Calculated properties

DFT-r2SCAN run on AgCu5 (Amm2), (010) surface, 5.3 Å film finished: work function φ = 4.41 eV
DFT-PBEsol run on hexagonal Ca2Pd3Sb(10-10) surface (P63/mmc), 4.8 Å thin film finished: work function φ = 3.14 eV
DFT-HSE06 run on CoNiGe, (10-10)-oriented film, with a thickness of about 11 Å, orientation given in the ordered crystal's own axes (remark: doubtful) finished: work function φ = 4.47 eV
DFT-r2SCAN run on AuBi2As, (11-20) film, about 10 Å thick (on the ordered crystal's own axes), with Ni for the outermost Au finished: work function φ = 4.48 eV
DFT-HSE06 run on ScPt2In (P4/mmm), (110) surface, 17.0 Å film finished: work function φ = 4.32 eV
AM05 run on tetragonal ZrCo2Ni4(101) surface (I4/mmm), 7.3 Å thin film finished: work function φ = 4.40 eV
OFR2 run on PdNi2P, (010)-oriented film, around 8 Å in thickness, indices relative to the ordered structure's axes, outermost Pd exchanged for Pt finished: work function φ = 5.07 eV
DFT-HSE06 run on RhPt4, (110)-oriented film, around 9 Å thick, {210} surface in the parent cubic setting, substitutional Pd on the outermost Pt sites finished: work function φ = 5.05 eV
vdW-DF2 run on PtCuAl (P-3m1), (11-20) surface, 8.5 Å film (remark: doubtful) finished: work function φ = 5.18 eV
DFT-HSE06 run on orthorhombic MnFe2Co3(010) surface (Cmmm), 6.0 Å thin film finished: work function φ = 4.42 eV
DFT-r2SCAN run on Y2ZrP3 (I4/mmm), (100) surface, 9.7 Å film finished: work function φ = 3.61 eV
DFT-r2SCAN run on V3C (Pnma), (010) surface, 16.4 Å film finished: work function φ = 4.01 eV